Task: estimate the r²SCAN result for ScRh3 in P63/mmc.
Answer: mean Bader effective charge Q_B of Sc 1.61 e and mean Bader effective charge Q_B of Rh -0.54 e

Q: What does r²SCAN give for Ti2TaB in Cmcm?
A: The mean Bader effective charge Q_B of Ti is 1.12 e, the mean Bader effective charge Q_B of Ta is -0.29 e and the mean Bader effective charge Q_B of B is -1.96 e.

Task: estimate the r²SCAN result for Li4SbS4 in Cmcm.
Answer: mean Bader effective charge Q_B of Li 0.89 e, mean Bader effective charge Q_B of Sb 1.41 e and mean Bader effective charge Q_B of S -1.24 e

Q: What does r²SCAN give for Sc5Pd2Pt5 in C2/m?
A: The mean Bader effective charge Q_B of Sc is 1.67 e, the mean Bader effective charge Q_B of Pd is -0.83 e and the mean Bader effective charge Q_B of Pt is -1.34 e.

Q: What does r²SCAN give for Ti2Ta3Mo4 in P-3m1?
A: The mean Bader effective charge Q_B of Ti is 1.20 e, the mean Bader effective charge Q_B of Ta is 0.19 e and the mean Bader effective charge Q_B of Mo is -0.75 e.

Q: What does r²SCAN give for HfTaTc2 in Fm-3m?
A: The mean Bader effective charge Q_B of Hf is 1.42 e, the mean Bader effective charge Q_B of Ta is 0.92 e and the mean Bader effective charge Q_B of Tc is -1.17 e.

Q: What does r2SCAN+U give for KPaVO4 in Imma?
A: The mean Bader effective charge Q_B of K is 0.83 e, the mean Bader effective charge Q_B of Pa is 2.84 e, the mean Bader effective charge Q_B of V is 1.54 e and the mean Bader effective charge Q_B of O is -1.30 e.

Task: estimate the r²SCAN result for Dy3Pt2Ga9 in Immm.
Answer: mean Bader effective charge Q_B of Dy 1.55 e, mean Bader effective charge Q_B of Pt -1.44 e and mean Bader effective charge Q_B of Ga -0.19 e

Task: estimate the r²SCAN result for Co5GaAl4 in P4/mmm.
Answer: mean Bader effective charge Q_B of Co -1.67 e, mean Bader effective charge Q_B of Ga 0.26 e and mean Bader effective charge Q_B of Al 2.02 e

Q: What does r2SCAN+rVV10 give for LaAcTh2As4 in P2/m?
A: The mean Bader effective charge Q_B of La is 1.59 e, the mean Bader effective charge Q_B of Ac is 1.72 e, the mean Bader effective charge Q_B of Th is 1.92 e and the mean Bader effective charge Q_B of As is -1.79 e.

Task: estimate the r²SCAN result for BaHI3O9 in P21/c.
Answer: mean Bader effective charge Q_B of Ba 1.71 e, mean Bader effective charge Q_B of H 0.63 e, mean Bader effective charge Q_B of I 2.69 e and mean Bader effective charge Q_B of O -1.16 e

Task: estimate the r²SCAN result for Na3Cr3TiSe8 in R-3m.
Answer: mean Bader effective charge Q_B of Na 0.86 e, mean Bader effective charge Q_B of Cr 1.29 e, mean Bader effective charge Q_B of Ti 1.79 e and mean Bader effective charge Q_B of Se -1.03 e

Task: estimate the r²SCAN result for LaYCu10 in Pmmm.
Answer: mean Bader effective charge Q_B of La 1.47 e, mean Bader effective charge Q_B of Y 1.75 e and mean Bader effective charge Q_B of Cu -0.32 e

Task: estimate the r2SCAN+rVV10 result for TlSnSe3 in P-1.
Answer: mean Bader effective charge Q_B of Tl 0.60 e, mean Bader effective charge Q_B of Sn 1.31 e and mean Bader effective charge Q_B of Se -0.64 e

Task: estimate the r²SCAN result for CaTa2Rh3 in P4/mmm.
Answer: mean Bader effective charge Q_B of Ca 1.30 e, mean Bader effective charge Q_B of Ta 1.39 e and mean Bader effective charge Q_B of Rh -1.36 e

Q: What does r2SCAN+U give for ScCrO4 in C2221?
A: The mean Bader effective charge Q_B of Sc is 2.16 e, the mean Bader effective charge Q_B of Cr is 2.13 e and the mean Bader effective charge Q_B of O is -1.07 e.

Q: What does r²SCAN give for ScFeRh14 in P4/mmm?
A: The mean Bader effective charge Q_B of Sc is 1.58 e, the mean Bader effective charge Q_B of Fe is 0.78 e and the mean Bader effective charge Q_B of Rh is -0.17 e.

Q: What does r2SCAN+rVV10 give for Rb2MnSe2 in Ibam?
A: The mean Bader effective charge Q_B of Rb is 0.79 e, the mean Bader effective charge Q_B of Mn is 1.03 e and the mean Bader effective charge Q_B of Se is -1.30 e.

Task: estimate the r²SCAN result for La3AuC in P21/m.
Answer: mean Bader effective charge Q_B of La 1.22 e, mean Bader effective charge Q_B of Au -1.65 e and mean Bader effective charge Q_B of C -1.99 e

Q: What does r²SCAN give for YZr4Ru5 in P4/mmm?
A: The mean Bader effective charge Q_B of Y is 1.52 e, the mean Bader effective charge Q_B of Zr is 1.57 e and the mean Bader effective charge Q_B of Ru is -1.56 e.

Q: What does r²SCAN give for Cr2RhPt9 in P4/mmm?
A: The mean Bader effective charge Q_B of Cr is 1.19 e, the mean Bader effective charge Q_B of Rh is 0.28 e and the mean Bader effective charge Q_B of Pt is -0.30 e.

Task: estimate the r2SCAN+rVV10 result for Cs3Cr2Se4 in C2/c.
Answer: mean Bader effective charge Q_B of Cs 0.77 e, mean Bader effective charge Q_B of Cr 1.09 e and mean Bader effective charge Q_B of Se -1.12 e

Q: What does r2SCAN+rVV10 give for Sr5OS4 in I4?
A: The mean Bader effective charge Q_B of Sr is 1.52 e, the mean Bader effective charge Q_B of O is -1.54 e and the mean Bader effective charge Q_B of S is -1.51 e.

Task: estimate the r²SCAN result for MgNi4Al3 in R-3m.
Answer: mean Bader effective charge Q_B of Mg 1.59 e, mean Bader effective charge Q_B of Ni -1.69 e and mean Bader effective charge Q_B of Al 1.73 e

Task: estimate the r²SCAN result for Ta3RhIr2 in P4/mmm.
Answer: mean Bader effective charge Q_B of Ta 1.23 e, mean Bader effective charge Q_B of Rh -1.09 e and mean Bader effective charge Q_B of Ir -1.30 e

Task: estimate the r2SCAN+rVV10 result for ordered Hg0.5Cd0.5S in I-42d.
Answer: mean Bader effective charge Q_B of Hg 0.59 e, mean Bader effective charge Q_B of Cd 0.93 e and mean Bader effective charge Q_B of S -0.76 e

Task: estimate the r2SCAN+rVV10 result for In5Cl4F3 in C2/m.
Answer: mean Bader effective charge Q_B of In 1.05 e, mean Bader effective charge Q_B of Cl -0.71 e and mean Bader effective charge Q_B of F -0.81 e

Task: estimate the r²SCAN result for Sc3Ta2NbC6 in C2/m.
Answer: mean Bader effective charge Q_B of Sc 1.73 e, mean Bader effective charge Q_B of Ta 2.10 e, mean Bader effective charge Q_B of Nb 1.96 e and mean Bader effective charge Q_B of C -1.89 e

Task: estimate the r2SCAN+rVV10 result for NH4AmHP3O10 in P-1.
Answer: mean Bader effective charge Q_B of N -1.16 e, mean Bader effective charge Q_B of H 0.54 e, mean Bader effective charge Q_B of Am 2.28 e, mean Bader effective charge Q_B of P 3.87 e and mean Bader effective charge Q_B of O -1.54 e

Q: What does r²SCAN give for Ga(SH)S in Pna21?
A: The mean Bader effective charge Q_B of Ga is 1.32 e, the mean Bader effective charge Q_B of H is 0.09 e and the mean Bader effective charge Q_B of S is -0.70 e.

Task: estimate the r2SCAN+U result for Ba2Co2ClF7 in P21/m.
Answer: mean Bader effective charge Q_B of Ba 1.74 e, mean Bader effective charge Q_B of Co 1.50 e, mean Bader effective charge Q_B of Cl -0.75 e and mean Bader effective charge Q_B of F -0.82 e

Q: What does r²SCAN give for CaAg3 in P63/mmc?
A: The mean Bader effective charge Q_B of Ca is 1.40 e and the mean Bader effective charge Q_B of Ag is -0.47 e.